HfSi4C5 (P3m1) / GGA-PBEsol / crystal density 5.140 g cm⁻³ / average nearest-neighbor distance 1.916 Å / unit-cell parameter a 3.153 Å / lattice parameter c 13.17 Å / average of the 4 shortest interatomic distances from the Hf site 2.100 Å
Pt (Fm-3m) / GGA-PBE / crystal density 20.76 g cm⁻³ / average nearest-neighbor distance 2.805 Å / unit-cell parameter a 3.967 Å / average of the 12 shortest interatomic distances from the Pt site 2.805 Å [expt.: density 21.5 g/cm³ (cubic, 298 K), a = 3.923 Å (fcc, 298 K, X-ray diffraction)]
monoclinic LiInW2O8 (lithium indium tungsten oxide) (P2) / GGA-PBEsol / crystal density 7.364 g cm⁻³ / average nearest-neighbor distance 1.889 Å / unit-cell parameter a 4.817 Å / b 5.813 Å / lattice parameter c 4.973 Å / angle between the a and c axes of the conventional cell 90.86 ° [expt.: LiInW2O8 (C2/c): density 7.42 g/cm³ (X-ray density, X-ray diffraction)]
monoclinic Nb2TiMoS8 (niobium titanium molybdenum sulfide) (Cm) / GGA-PBEsol / crystal density 3.869 g cm⁻³ / average nearest-neighbor distance 2.318 Å / unit-cell parameter a 14.44 Å / b 4.791 Å / lattice parameter c 7.746 Å / angle between the a and c axes of the conventional cell 110.2 °